polar orthorhombic (Pca21) ZrO2 with Lu on 12.5% of the cation sites and compensating vacancies on 3.12% of the O sites (stress-free, one quasi-random Zr28Lu4O62 cell) was studied in LDA (remark: not checked against measurements; the polar phase is strongly distorted; uncertain, as one strain is very soft; the atoms moved further after the cell was relaxed, which leaves some stress), where its K$_{VRH}$ equals 195 GPa and its shear modulus (Voigt–Reuss–Hill average) equals 73 GPa.

The reaction MoCl5 → MoCl4* + Cl* at a full inhibitor layer of aniline (bound by aniline → C6H6N* + H*; 4.5 per nm²) on clean C54-TiSi$_{2}$(001) (1.57 nm² supercell) was studied in optB88-vdW//r2SCAN+rVV10 (remark: not checked against measurements; other bonds change too; the inhibitors move aside, over an unknown barrier; the slab has a lower form), where its final-state energy with products adsorbed, relative to reactants at infinite separation equals 0.01 eV.

Within optB88-vdW//rev-vdW-DF2, H-H bond scission in adsorbed H$_{2}$ to give 2 H* on Rh(111) precovered by 11.9 O nm⁻² (surface cell area 1.01 nm²) (remark: not checked against measurements) is found to have an energy of reaction with all species adsorbed separately of -0.07 eV.

Hf$_{3}$Ni$_{2}$Si$_{3}$ (Cmcm, no. 63) (r2SCAN-optimized geometry with lattice parameters a < b < c) was studied in r2SCAN + Boltzmann transport with a constant mean free path (remark: this method missed its lab check), where its effective carrier density derived from the magnitude of the averaged Hall coefficient at 295 K equals 2.60 ×10²² cm⁻³ and its Hall mobility per nm of mean free path at 295 K equals 1.30 cm² V⁻¹ s⁻¹.

Within B2GP-PLYP-D3(BJ)//ωB97X-D3(BJ), gaseous W(C6H6)(CO)2 (name: (benzene)dicarbonyltungsten) (remark: not checked against measurements) is found to have an IE_v of 7.15 eV, an adiabatic IE of 7.00 eV, an EA_vert of 1.21 eV, an adiabatic electron affinity EA_ad of 1.42 eV and a vertical detachment energy of the anion of 1.98 eV.

Within r2SCAN+rVV10, a Br atom (bonded to Si of the surface) of reacted Br2 (split into Br (on Ge) and Br (on Si)) on Si$_{0.5}$Ge$_{0.5}$(100)-(2×1) with the dangling bond of every dimer atom saturated by one H (adsorption density 0.82 nm⁻²) (remark: one random arrangement of the alloy; other products may be lower) is found to have a Br–Si(surf) bond length of 2.24 Å and a height above the topmost non-hydrogen atom of the adsorbate-free surface of 2.2 Å.

The reaction Hf(NMe2)4 → C8H23HfN4* + H* (by C-H scission; Hf(NMe2)4 = tetrakis(dimethylamido)hafnium) at a full inhibitor layer of butanethiol (bound by BuSH → C4H9S* + ½ H2; 6.1 per nm²) on Cu (111), bare (1.48 nm² supercell) was studied in optB88-vdW//r2SCAN+rVV10 (remark: not checked against measurements; a surface atom is drawn up, over an unknown barrier; from a constrained structure, not a true saddle), where its ΔE$_{TS}$ (vs. separated reactants) equals 2.96 eV and its reaction barrier from the adsorbed state equals 3.68 eV.

atomic H adsorbed on bare tetragonal SrTiO3(001), SrO-ended (0.83/nm² coverage) was studied in r2SCAN+rVV10 (remark: a self-trapped state could be lower; the gap nearly closes, so it's sensitive to the cell and method; the real surface's reconstruction is left out; a bond of the surface opens), where its shortest H_ads–O_surf bond distance equals 0.96 Å.

Within r2SCAN on PBEsol geometries, structurally amorphous W$_{80}$C$_{20}$ (liquid-quenched) (remark: a learned potential made the glass) is found to have an approximate W contribution to the projected density of states at the Fermi level of 97 % and an approximate C contribution to the projected density of states at the Fermi level of 3 %.

a single gas-phase pair of neutral Fe and Ta atoms (lowest electronic state found, unrestricted calculation) was studied in scalar-relativistic r2SCAN, where its expectation value of the total spin-squared operator S² at r = 0.3 Å equals 8.76, its expectation value of the total spin-squared operator S² at r = 0.35 Å equals 8.76, its expectation value of the total spin-squared operator S² at r = 0.4 Å equals 8.77, its expectation value of the total spin-squared operator S² at r = 0.45 Å equals 3.78, its expectation value of the total spin-squared operator S² at r = 0.5 Å equals 3.76 and its expectation value of the total spin-squared operator S² at r = 0.6 Å equals 3.75.

Within ωB97M-V/SMD//B3LYP-D4, the first transition state in the aqueous cleavage of the Ga-N bond of [Ga(OH)3-NH2]⁻ (a cluster model of GaN in an alkali) by HF with H3O⁺ (3 further explicit waters, etchant at 1 mol/L, its parts already together, a path on which the metal first binds the new group; at this point: Ga-F forms) is found to have a Wiberg bond order between the central Ga and the leaving N of 0.46, a central Ga atomic charge (IAO) of 1.35 e, a partial charge on the leaving nitrogen from intrinsic atomic orbital analysis of -0.78 e and a WBI of the forming Ga–F bond of 0.12.

Within PBEsol (partly with r2SCAN force constants) + T-matrix and Boltzmann transport, C on N's site in wurtzite AlN (P63mc) (neutral, 1 unpaired electron, 1e20 defects/cm³, averaged over directions) (remark: the same calculation in r2SCAN missed its lab check; leaves out scattering by the defect's spin or reorientation; from a small supercell, whose images affect the defect strongly; rough, as a distortion around the defect is nearly unstable; the force constants are rough; sensitive to a small gap between the defect's levels) is found to have a relative decrease in lattice thermal conductivity κ$_{L}$ at 300 K of 68 % and a defect contribution to the thermal resistivity at 300 K of 6.9 m K/kW.